First-principles data

KNaCa2F2Br4 (Amm2) by DFT-r2SCAN → calculated bandgap energy 5.21 eV